Calculated properties

Hf5Fe2Cu (P4mm) was studied in r²SCAN, where its E$_{form}$ equals -0.10 eV/atom.
Y2Co3Ru (R-3m) (no spin) was studied in r²SCAN, where its rigidity modulus equals 44.3 GPa and its modulus of elasticity equals 121 GPa.
Within PBEsol, Mn$_2$NbAl (#225) is found to have a net magnetization of 0.50 μB per atom.
Within r²SCAN, BaMo$_2$O$_7$ (barium dimolybdate) (#14) is found to have a V/N of 15.2 Å3/atom.
Ge$_2$TcO$_6$ (#60) was studied in HSE06, where its calculated minimum direct band gap equals 3.12 eV.
Within r²SCAN, Mn$_3$CoH (#123) is found to have an E$_{form}$ of -0.01 eV/atom.
Within r²SCAN, Ba$_3$Sb$_2$P$_4$ (#11) is found to have a net magnetization of 0.00 μB per atom.
CoCrMoO$_4$ (#74) was studied in r²SCAN+U, where its maximum local moment m$_{max}$ equals 2.49 μ_B, its magnetisation μ$_{0M}$ equals 0.00 T and its magnetic energy difference ΔE = E$_{other}$ − E$_{FM}$ (lowest-energy other order) equals -118 meV per magnetic atom.
orthorhombic zirconium vanadium chromium arsenide (Zr2VCrAs2) (Pmc21, no. 26) (double counting: fixed, bands: pbesol, kelvin: 600) was studied in PBEsol+DMFT at 600 K with a fixed double counting, where its minimum of the magnetic-ion character at the VBM and at the CBM (DMFT, 0 if gapless or if the gap is set by a wide band) equals 0.00 %.
Within r²SCAN, LaF (lanthanum monofluoride) (#5) is found to have a V/N of 21.7 Å3/atom.
KFe$_4$Sb$_{12}$ (#204) was studied in r²SCAN, where its maximum local moment m$_{max}$ equals 1.68 μ_B, its magnetisation μ$_{0M}$ equals 0.00 T, its spin polarization ratio at the Fermi energy (absolute value) equals 0.00 % and its magnetic energy difference ΔE = E$_{other}$ − E$_{FM}$ (lowest-energy other order) equals -53 meV per magnetic atom.
Within r²SCAN, rhombohedral KTi(CN2)2 (R-3m, no. 166) is found to have a rigidity modulus of 26 GPa and a modulus of elasticity of 70 GPa.
Within r²SCAN, Li$_3$Mn$_4$CuP$_4$ (#49) is found to have a maximum local moment m$_{max}$ of 3.81 μ_B, a magnetisation μ$_{0M}$ of 0.00 T and a magnetic energy difference ΔE = E$_{other}$ − E$_{FM}$ (lowest-energy other order) of -506 meV per magnetic atom.
Li$_3$Nb$_3$Mo$_4$B$_{20}$ (#71) was studied in r²SCAN, where its net magnetization equals 0.00 μB per atom.
NiFe2O4 (Ima2) was studied in r²SCAN+U, where its V/N equals 10.8 Å3/atom.
Within r²SCAN, La$_{20}$Mn$_8$AgC$_{12}$Sb$_7$ (#225) (remark: the magnetic order is undecided) is found to have a maximum local moment m$_{max}$ of 2.11 μ_B, a magnetisation μ$_{0M}$ of 0.00 T, a spin polarization ratio at the Fermi energy (absolute value) of 0.00 % and a magnetic energy difference ΔE = E$_{other}$ − E$_{FM}$ (lowest-energy other order) of -4 meV per magnetic atom.